r2SCAN+rVV10 gives a Si atom (bonded to O and 3 C) of intact adsorbed SiMe3(OH) on hydroxylated monoclinic HfO₂(1̄11) surface (2.3 terminal OH/nm², 2.3 bridging OH/nm²) (coverage 0.76 per nm²) a d(Si–O) of 1.68 angstrom, a d(Si–C) of 1.86 angstrom and a height relative to the topmost heavy atom of the surface before adsorption of 1.9 angstrom. r2SCAN+rVV10 predicts that a surface Si atom (bonded to O and 3 N, and to O of the adsorbate; 2.0 Å below the adsorbate-free surface's top heavy atom) beside intact adsorbed MeCHO on amorphous Si₂N₂O (NH₂: 1.7 nm⁻², OH: 3.4 nm⁻², NH: 3.4 nm⁻²) (coverage 0.85 per nm²) (remark: one small patch, and a learned potential made the glass; the surface is metastable, as it has a lower form; at best metastable, as a reacted form is lower) has a d(Si–O) of 1.65 angstrom, a minimum Si–N bond length of 1.80 angstrom, a Si-N bond length (max) of 2.09 angstrom and a distance from surface Si to the bonded O atom of the adsorbate of 1.70 angstrom.